{"formula": "AlTi₈Ge₂", "sg": "C2/m", "xc": "DFT-r2SCAN", "unscreened plasma frequency [eV]": 1.61, "r.m.s. Fermi speed [×10⁵ m/s]": 1.69, "product of electrical resistivity ρ and carrier mean free path λ [×10⁻¹⁶ Ω m²]": 34.7, "ħω_p,min [eV]": 1.42, "highest plasma frequency ω_p in any direction [eV]": 1.76, "product of resistivity and electron mean free path along the most favourable axis [×10⁻¹⁶ Ω m²]": 30.3}
{"formula": "RhRu₂NpB₂", "sg": "Cmmm", "xc": "DFT-r2SCAN", "unscreened plasma frequency [eV]": 3.62, "r.m.s. Fermi speed [×10⁵ m/s]": 3.53, "product of electrical resistivity ρ and carrier mean free path λ [×10⁻¹⁶ Ω m²]": 15.8, "ħω_p,min [eV]": 3.06, "highest plasma frequency ω_p in any direction [eV]": 4.50, "product of resistivity and electron mean free path along the most favourable axis [×10⁻¹⁶ Ω m²]": 11.1}
{"formula": "Zr2PtSi", "sg": "Amm2", "xc": "DFT-r2SCAN", "unscreened plasma frequency [eV]": 3.93, "r.m.s. Fermi speed [×10⁵ m/s]": 3.53, "product of electrical resistivity ρ and carrier mean free path λ [×10⁻¹⁶ Ω m²]": 11.7, "ħω_p,min [eV]": 2.85, "highest plasma frequency ω_p in any direction [eV]": 4.69, "product of resistivity and electron mean free path along the most favourable axis [×10⁻¹⁶ Ω m²]": 8.13}
{"formula": "AlBa₃", "sg": "Pnma", "xc": "DFT-r2SCAN", "unscreened plasma frequency [eV]": 0.66, "r.m.s. Fermi speed [×10⁵ m/s]": 1.63, "product of electrical resistivity ρ and carrier mean free path λ [×10⁻¹⁶ Ω m²]": 193, "ħω_p,min [eV]": 0.60, "highest plasma frequency ω_p in any direction [eV]": 0.76, "product of resistivity and electron mean free path along the most favourable axis [×10⁻¹⁶ Ω m²]": 155}
{"formula": "Cu₃PdN", "sg": "Pm3̄m", "xc": "DFT-r2SCAN", "unscreened plasma frequency [eV]": 1.22, "r.m.s. Fermi speed [×10⁵ m/s]": 3.52, "product of electrical resistivity ρ and carrier mean free path λ [×10⁻¹⁶ Ω m²]": 130}
{"formula": "AlInHf₂", "sg": "P4/mmm", "xc": "DFT-r2SCAN", "unscreened plasma frequency [eV]": 4.86, "r.m.s. Fermi speed [×10⁵ m/s]": 5.12, "product of electrical resistivity ρ and carrier mean free path λ [×10⁻¹⁶ Ω m²]": 11.6, "ħω_p,min [eV]": 2.94, "highest plasma frequency ω_p in any direction [eV]": 5.58, "product of resistivity and electron mean free path along the most favourable axis [×10⁻¹⁶ Ω m²]": 8.71}
{"formula": "CuTi₆C₄", "sg": "Cmcm", "xc": "DFT-r2SCAN", "unscreened plasma frequency [eV]": 2.48, "r.m.s. Fermi speed [×10⁵ m/s]": 2.71, "product of electrical resistivity ρ and carrier mean free path λ [×10⁻¹⁶ Ω m²]": 23.3, "ħω_p,min [eV]": 1.72, "highest plasma frequency ω_p in any direction [eV]": 3.18, "product of resistivity and electron mean free path along the most favourable axis [×10⁻¹⁶ Ω m²]": 15.0}
{"formula": "PtNiMg₂", "sg": "Fm3̄m", "xc": "DFT-r2SCAN", "unscreened plasma frequency [eV]": 4.58, "r.m.s. Fermi speed [×10⁵ m/s]": 5.82, "product of electrical resistivity ρ and carrier mean free path λ [×10⁻¹⁶ Ω m²]": 16.1}